compound	space group	system	functional	calculated band gap [eV]
Al₂NP	Pmc2₁	-1.5% uniaxial strain along [010]	HSE06	1.54